DFT results

clean (110) surface of RuAl, surface Ru atom (bonded to H, 6 Al and 4 Ru, and to Si of the adsorbate; 0.1 Å above the adsorbate-free surface's top heavy atom; one of 2 alike) beside reacted SiH3(NiPr2) (split into C6H15NSi (on Al and Ru) and 2 × H (on Ru)), adsorption density 1.00 nm⁻² by r2SCAN ΔSCF on r2SCAN+rVV10 geometries (remark: its lab check passed, but had no case like this; other products may be lower) => ΔE_B(Ru 3d5/2) relative to the substrate line 0.28 eV, ΔBE_initial(Ru 3d5/2) vs. substrate peak 0.23 eV, final-state contribution to the Ru 3d5/2 core-level shift relative to the substrate peak 0.05 eV
Si-I, Sb(Si)-Zn(Si) complex, charge -1, atom: Zn with 3 Si at 2.32 Å and 1 Sb at 2.57 Å, part of the defect by PBEsol ΔSCF on r2SCAN geometries (remark: such values missed their lab check, which had only other elements; one k-point can split like atoms by about 0.3 eV) => Zn 2p core-level shift with respect to Zn_Si in the -2 charge state 0.50 eV
CCCCC_ads → CCCC_ads + C_ads on Ni2Si(100) (δ phase, Ni surface termination, Miller indices for b < a < c) by harmonic transition-state theory on r2SCAN+rVV10//rev-vdW-DF2 (remark: the same calculation in rev-vdW-DF2 missed its lab check on barriers) => 200 °C forward rate constant, log10(k/s⁻¹) -0.4, 300 °C forward rate constant, log10(k/s⁻¹) 1.9, 400 °C forward rate constant, log10(k/s⁻¹) 3.6, lg(k_rev/s⁻¹) at 300 °C, site-normalised, unit coverages 5.4
gas-phase reaction AlH2Cl → AlH + HCl by r2SCAN+rVV10//PBE0-D3(BJ) (remark: the same calculation in ωB97M-V missed its lab check) => ΔH_r(T = 298 K) 298.8 kJ mol⁻¹
Si4O5N2 in the amorphous state, reaction Si-O + NH3 → Si-NH2 + H-O of one molecule with one Si-O bond, one representative site, d(Si–O) = 1.61 Å, ∠Si–O–Si = 149°, attacked Si bound to 3 O + 1 N, leaving O to 2 Si by rev-vdW-DF2 on r2SCAN+rVV10 geometries (remark: the same calculation in r2SCAN+rVV10 missed its lab check on reaction energies; a learned potential made the glass; other bonds change too) => ΔE_rxn (vs. free molecule + empty glass, negative = favourable) 1.62 eV
dissociative electron attachment to gas-phase RhCl(CO) producing RhCl⁻ and CO by B2GP-PLYP-D3(BJ)//ωB97X-D3(BJ) (remark: not checked against measurements; a ground state's spin is unsure) => thermochemical reaction threshold ΔE(0 K) 0.61 eV
reaction Fe(O2CH)(g) + e⁻ → Fe(g) + O2CH⁺(g, rearranged) + 2e⁻ by ωB97M-V//ωB97X-D3(BJ) (remark: not checked against measurements; a ground state's spin is unsure) => thermochemical reaction threshold ΔE(0 K) 11.05 eV
gas-phase reaction GeH3(SH) → GeH2 + H2S by CCSD(T)//PBE0-D3(BJ) (remark: not checked against measurements) => single-step barrier height in enthalpy at 298 K 203.1 kJ mol⁻¹
gas-phase dissociation CF3CF=CHF⁺ → CHF=CF⁺ + CF3, parent molecule: (Z)-1,2,3,3,3-pentafluoropropene by ωB97M-V//ωB97X-D3(BJ) (remark: not checked against measurements; a ground state's spin is unsure) => dissociation energy at 0 K 3.98 eV
I⁻ production by DEA to gas-phase GaOI with GaO as the neutral fragment by CCSD(T)//ωB97X-D3(BJ) (remark: not checked against measurements) => thermochemical reaction threshold ΔE(0 K) -0.37 eV
a-InGaZnO4 at a low density of 5.24 g/cm³, O atom (bonded to 1 In and 2 Zn; to 1 In, 2 Ga and 1 Zn without the defect; 2.81 Å from the defect) at an O vacancy (charge 0; the missing O was bonded to 2 In and 2 Zn; nearest metals In at 2.1 Å, In at 2.1 Å, Zn at 2.5 Å, Zn at 2.6 Å and Ga at 3.7 Å) by DFT-r2SCAN (remark: not checked against measurements; a learned potential made the glass; includes a lasting rearrangement of the glass; with the core hole its sign may differ) => O 1s binding energy shift without final-state effects, relative to the O average in the defect-free film -0.27 eV, initial-state ΔBE(O 1s) vs. the same atom without the defect -0.24 eV
near-interfacial V_O in model 2 of an amorphous SiO2/InGaZnO4 bilayer, both layers amorphous, site with 3 Ga and 1 In neighbors in amorphous InGaZnO4, 6.6 Å away from interface 1 by DFT-HSE06 (remark: one site in one model; the glass itself may hold the carrier; a nearby site is lower; a lower state of another sort isn't counted; a lower structure may be missing; this method missed its lab check) => E_t − E_v (+2/0), a-InGaZnO4 2.26 eV, separation between the amorphous InGaZnO4 conduction-band edge and the +2/0 trap level, E_C − E_t 0.36 eV, E_t − E_v (+2/0), a-SiO2 3.71 eV, separation between the amorphous SiO2 conduction-band edge and the +2/0 trap level, E_C − E_t 3.76 eV
TiCl4 adsorbed on bare 4H-SiC(11-20), coverage 0.93 per nm², intact by RPBE-D3//r2SCAN+rVV10 (remark: the same calculation in r2SCAN+rVV10 missed its lab check) => binding energy to the surface (negative if bound) -2.77 eV
clean Cu(111), inhibitor layer of butylamine (bound by BuNH2 → C4H10N* + ½ H2), 1.48 nm² surface unit cell by optB88-vdW//r2SCAN+rVV10 (remark: r2SCAN+rVV10 missed its lab check on layers' densities and losses) => ΔE_rxn per added molecule, 0 → 0.7 nm⁻² -0.24 eV, ΔE_rxn per added molecule, 0.7 → 1.3 nm⁻² -0.29 eV, ΔE_rxn per added molecule, 1.3 → 2 nm⁻² -0.50 eV, ΔE_rxn per added molecule, 2 → 2.7 nm⁻² -0.41 eV, ΔE_rxn per added molecule, 2.7 → 3.4 nm⁻² -0.32 eV, ΔE_rxn per added molecule, 3.4 → 4 nm⁻² -0.48 eV
free pair of neutral silicon and tantalum atoms, lowest of the calculated electronic states by scalar-relativistic r2SCAN => ε_HOMO(R = 2 Å) -5.14 eV, ε_HOMO(R = 2.2 Å) -4.82 eV
the reaction CH3NH* → CH3N* + H* on Si-terminated NiSi2(111) by rev-vdW-DF2 (remark: this method missed its lab check) => activation barrier relative to the adsorbed reactant 1.64 eV